{"compound": "silver at the coincidence-lattice interface of copper (111) with the tantalum-terminated (0001) face of WC-type TaN", "system": "solute coverage 1 atom per 0.66 nm², 4:3 coincidence cell, 30° rotation, TaN strained -0.6% and -0.6%", "method": "r2SCAN", "remark": "this method missed its lab check; an idealized interface, with no sites tried inside the TaN; the host has moments that may be an artifact; the conductor would break within itself first", "effect of solute on work of separation, per solute atom, Rice-Wang (positive = cohesion-enhancing, negative = embrittling), Cu-side fracture surface carrying the solute [eV]": -0.56, "Δ(2γ_int), solute on the Cu fracture surface [J/m^2]": -0.14}
{"compound": "OH-terminated amorphous SiO2 (4.1 OH nm⁻²)", "system": "band of the bend of OH bonded to Si (mixed with the Si-O stretch of OH bonded to Si; motion of the slab's own bonds; the 4th highest in wavenumber of 4 such; 3 modes per cell), cell area 1.5 nm²", "method": "r2SCAN+rVV10", "remark": "not checked against measurements; one small patch, and a learned potential made the glass; less sure, as it couples to atoms that were held", "infrared intensity per cell for polarization perpendicular to the surface [km/mol]": 120}
{"compound": "clean MgO(100)", "system": "reacted acetylacetone (enol) (split into C5H7O2 (on Mg) and H (on O)), adsorbate coverage of 0.71 per nm²", "method": "r2SCAN on r2SCAN+rVV10 geometries", "remark": "other products may be lower", "ΔVL on adsorption with respect to the adsorbate-free substrate [eV]": 0.10}
{"compound": "decomposition of surface-bound AlH2 to surface-bound AlH and hydrogen adatom on Ru(0001)", "method": "optB88-vdW//rev-vdW-DF2", "remark": "the same calculation in rev-vdW-DF2 missed its lab check", "activation energy from the adsorbed reactant [eV]": 0.07}
{"compound": "Si", "system": "Fe at an interstitial site adjacent to an In substitutional, charge +1, spin 2, about Cs symmetry, nucleus: Si with 4 Si at 2.34 to 2.40 Å and 1 Fe at 2.84 Å, 2.84 Å from the atom with the most spin, mean of 2 alike", "method": "HSE06", "spin-up minus spin-down electron count in the atom's Voronoi cell [electrons]": -0.004, "integrated s spin density inside the atomic PAW sphere [electrons]": 0.002, "spin-up minus spin-down p occupation in the atom's PAW sphere [electrons]": -0.005, "N_d↑ − N_d↓ in the atom's PAW sphere [electrons]": 0.003}
{"compound": "monoclinic HfO2", "system": "H at an interstitial site adjacent to H at an interstitial site, charge 0, C1 symmetry, local vibrational mode: the 2nd highest of 4, a rattling of H2 mixed with its rotation, which is far from harmonic", "method": "RPBE at r2SCAN's lattice", "vibrational frequency in the harmonic approximation [cm-1]": 1224}
{"compound": "Sc-doped Cu Σ5 (210)[001] symmetric tilt grain boundary (fcc)", "system": "on a Cu site at a distance of 2.6 Å from the grain boundary plane, 1 solute atom per 0.86 nm² of boundary", "method": "r2SCAN", "remark": "this method missed its lab check", "solute segregation energy, referenced to a substitutional site in bulk Cu (negative values favour segregation) [eV]": -0.20}
{"compound": "neutral Ti atom interacting with a neutral Zr atom in vacuum", "system": "different orbitals for different spins, lowest state found", "method": "scalar-relativistic r2SCAN", "⟨S²⟩ at 0.25 Å": 2.01, "⟨S²⟩ at 0.3 Å": 2.01, "⟨S²⟩ at 0.35 Å": 6.01, "⟨S²⟩ at 0.4 Å": 6.01, "⟨S²⟩ at 0.45 Å": 2.01, "⟨S²⟩ at 0.5 Å": 0.00}
{"compound": "SiMe3(NEt2) adsorbed on hydroxylated monoclinic ZrO2(-111), with 4.5 bridging OH per nm²", "system": "coverage 0.75 × 10¹⁴ cm⁻², molecular state", "method": "r2SCAN+rVV10", "total Bader charge summed over the adsorbate atoms, net of nuclear charge [e]": 0.05, "vacuum level shift ΔE_vac due to adsorption [eV]": -0.54}
{"compound": "formation of NH3 and TiF4 from HF and TiF3(NH2) in aqueous solution", "system": "undissociated species, c = 1 mol/L, pure H2O as implicit solvent only", "method": "DLPNO-CCSD(T)/CBS//B3LYP-D4 plus ωB97M-V/SMD solvation", "remark": "checked against only a few measurements; the continuum hydrates HF too weakly", "reaction free energy at 25 °C [kJ mol⁻¹]": -71.7}
{"compound": "HfAl2O5 glass", "system": "one H2O molecule, site of lowest insertion energy in one supercell, nearest atom of the unperturbed glass 0.94 Å from its center, tightest contact H–O 1.38 Å", "method": "rev-vdW-DF2 on r2SCAN+rVV10 geometries", "remark": "not checked against measurements; a learned potential made the glass; bonds of the glass change; for the intact gas, which may also react with the glass; counted from a lower form of the glass", "insertion energy (from the gas phase, negative when bound) [eV]": -0.62}
{"compound": "hexagonal SiC (4H, P6₃mc) with 1.0×10²¹ Sb atoms/cm³ occupying 2.08% of the C positions", "system": "neutral dopants periodically arranged on hexagonal sites (4 Si neighbors, symmetry 3m), undoped lattice constants from r2SCAN, SOC omitted", "method": "HSE06 on r2SCAN geometries", "remark": "not checked against measurements; another form is close in energy, and other methods may prefer it", "ratio of free-electron concentration to dopant concentration": 1}